Crystal	Symmetry	System	Functional	Remark	Substitution energy E_sub [eV]
Ni	Fm-3m	Cd substituting for Ni, 1 in 27	PBEsol	-	0.93
Ge3Si	P1	As substituting for Ge (site 1 of 9), 1 in 27	PBE	doubtful: it includes the strain energy of another functional's geometry	0.50
Ir1 O4 Ru1	P4̄2₁m	substitutional Bi impurity at the Ru site, sublattice concentration 1/4	BLYP	-	2.35
Ge3 Sn1	Fmm2	substitutional Ga impurity at the Sn site, sublattice concentration 1/8	PBEsol	-	-0.03
cubic BaZrO3	Pm-3m	Ta substituting for Zr, 1 in 7	LDA	-	1.97
Au2Pb	Fd-3m	Al substituting for Pb, 1 in 8	PBE	doubtful: it includes the strain energy of another functional's geometry	0.76
Hf1 Se2	-	substitutional I impurity at the Se site in a sheet, in-plane biaxial strain ε = -0.8%, substitution fraction 1/24	SevenNet-0 (machine-learned potential)	-	0.28
4H-SnS₂	-	substitutional P impurity at the S site (site 2 of 2), sublattice concentration 1/16	MACE-MPA-0+D3(BJ) (machine-learned potential)	-	1.90
Ga1 In1 Se2	R3m	substitutional Te impurity at the Se site (next to 3 In), sublattice concentration 1/14	PET-MAD-S 1.6+D3(BJ) (machine-learned potential)	-	0.65
Li2AuCd	Fm-3m	Ga substituting for Cd, 1 in 8	r2SCAN	-	0.06
In1 Te1	P6₃/mmc	substitutional Cd impurity at the In site, 1-in-16 doping, with -1.2% equibiaxial strain parallel to (0001)	PET-OMat-S+D3(BJ) (machine-learned potential)	-	0.42
Al3 Ga3 In2 N8	Pm	substitutional Mn impurity at the Al site (site 2 of 3), sublattice concentration 1/6	PET-OMat-S (machine-learned potential)	-	3.19
Sn2S3Se	Ima2	Sb substituting for Sn (next to 5 S and 1 Se), 1 in 8	SevenNet-l3i5 (machine-learned potential)	-	0.70
B2 C2 Y1	P4/mbm	substitutional Sc impurity at the Y site, sublattice concentration 1/8	rev-vdW-DF2	doubtful: it includes the strain energy of another functional's geometry	0.50
S1 Sb2 Te2	R3m	substitutional As impurity at the Te site (6-fold site), sublattice concentration 1/14	PET-OMat-S+D3(BJ) (machine-learned potential)	-	0.53
In1 N5 Sc4	C2/m	substitutional O impurity at the N site (next to 6 Sc), sublattice concentration 1/15	PBE	doubtful: it includes the strain energy of another functional's geometry	-2.70
LaPd2Ge2	I4/mmm	Zr substituting for La, 1 in 5	LAK	doubtful: it includes the strain energy of another functional's geometry	1.83
ScAlIn2N4	P2/m	Sn substituting for In (site 2 of 2), under -1% of biaxial strain in the (001) plane (on the ordered crystal's own axes), 1 in 8	PBE	-	0.94
Al2 As3 In2 Sb1	R3m	substitutional Sn impurity at the Sb site, sublattice concentration 1/4	MACE-MPA-0 (machine-learned potential)	-	0.56
Al5 Cu1 Nb1 Ti1	P4/mmm	substitutional Ta impurity at the Nb site, sublattice concentration 1/4	PET-MAD-S 1.6 (machine-learned potential)	-	0.36
Co1 Ge1 Mg1 O4	Imma	substitutional Al impurity at the Ge site, sublattice concentration 1/4	r2SCAN	doubtful: it includes the strain energy of another functional's geometry	-3.01
YSc2AlN4	Pmmm	S substituting for N (next to 2 Al and 4 Sc), 1 in 16	PBE	doubtful: it includes the strain energy of another functional's geometry	0.98
Pd1 Si1	P2₁3	substitutional Ga impurity at the Si site, sublattice concentration 1/16	r2SCAN	-	-0.93
As4 Ga5 In1 P2	P3m1	substitutional Ge impurity at the Ga site (site 5 of 5), sublattice concentration 1/15	PBEsol	-	1.20